According to r2SCAN, Ar bound to the Si vacancy in trimolybdenum silicide [Pm-3n] (Ar in 12-fold Mo coordination) has a smallest ħω of the three localized Ar modes in a rigid host lattice of 11 meV, an energy quantum of the second-highest of the three localised argon vibrations with the host held fixed of 15 meV and a highest of the three localised-mode energies of argon (frozen host) of 15 meV.
At the r2SCAN level, Ar bound to the Ru vacancy in ruthenium monosilicide [Pm-3m] (Ar adjacent to 8 Si and 6 Ru) shows a smallest ħω of the three localized Ar modes in a rigid host lattice of 27 meV, an energy quantum of the second-highest of the three localised argon vibrations with the host held fixed of 27 meV and a highest of the three localised-mode energies of argon (frozen host) of 27 meV.
At the r2SCAN level, Ar at a vacancy trap site in platinum [Fm-3m] (Ar in 12-fold Pt coordination) (remark: run without spin, though r2SCAN would give the crystal moments) shows a smallest ħω of the three localized Ar modes in a rigid host lattice of 29 meV, an energy quantum of the second-highest of the three localised argon vibrations with the host held fixed of 29 meV and a highest of the three localised-mode energies of argon (frozen host) of 29 meV.